DFT results

[r2SCAN, with independent particles] TlHo3S (Pnma): optical constant k of the film at 365 nm = 1.66, film refractive index at 365 nm = 2.03
[r2SCAN+rVV10] Ti4YCa3O12 (Im-3m): majority-minus-minority spin polarisation of the current = 0.00 %, √⟨v_F²⟩ = 3.80 10⁵ m/s, lowest Drude plasma frequency in any crystal direction = 2.59 eV, electron mean free path–resistivity product λρ_0 = 28.3 10⁻¹⁶ Ω m², ρ × λ (best axis) = 28.3 10⁻¹⁶ Ω m², highest ρλ among the transport axes = 28.3 10⁻¹⁶ Ω m²
[Meep, on r2SCAN with the gap of HSE06] GaMg2AgSe4 (Pmn2_1): zone efficiency of a planar lens at 532 nm = 60.1 %
[r2SCAN, for the best-conducting or the mean polarisation] In3Ir2Y3 (P-62m) (remark: above a zero of ε1 at 2.89 eV that is too damped to count): energy of the first plasmon for the polarisation of highest conductivity or averaged over polarisations = 13.98 eV
[r2SCAN] Zn2La4O (I4/mmm), (116) facet: WF = 2.44 eV
[HSE06] Sc2MgO4 (Fd-3m): theoretical smallest direct gap = 5.73 eV
[a thermal average over PBEsol's bands (fitted to HSE06's)] spinel Sc2CdSe4: conduction-band conductivity mass m*_σ based on HSE06 band energies = 0.257 mₑ
[r2SCAN] La2O2(SO4) (C2/c): highest zone-centre vibrational wavenumber excluding the longitudinal-optical (LO) shift = 1156 cm^-1, intensity of the strongest IR band in the 770–1250 cm⁻¹ region relative to the total IR intensity at all frequencies = 14 %, integrated molar absorption coefficient of the strongest IR line from 770 to 1250 cm⁻¹ = 1042 km/mol per formula unit, summed intensity of all IR-active modes within 770–1250 cm⁻¹ per unit volume = 24.70 km/mol per Å³
[r2SCAN+rVV10] α-KNO3 (Pnma), (100) facet: surface energy γ = 0.24 J m⁻²
[Boltzmann equation in r2SCAN+U] Cr2P4O13 (P2_1/c): proportion of κ_lat due to intermode phonon tunnelling at 600 K (Boltzmann transport, r²SCAN+U) = 49.31 %, mean fractional linewidth ⟨Γ/ω⟩ at T = 600 K from the r2SCAN+U phonon Boltzmann equation = 3.89 %
[r2SCANh, of the electrons alone, at long wavelengths] alpha-ZnP2O6 (C2/c): optical birefringence = 0.017, index of refraction (n) = 1.642; vs experimental value: ZnP2O6 (amorphous): refractive index = 1.526 (at 546.06 nm, melt-quenched glass)
[r2SCAN+rVV10] ZrO2 (P4_2/nmc), (102) facet: surface energy γ = 1.49 J m⁻²; vs experimental value: ZrO2 (tetragonal, P42/nmc): mean surface energy = 0.9 J/m² (nanostructure, surface enthalpy, nanocrystalline samples, area from XRD crystallite size, oxide melt solution calorimetry)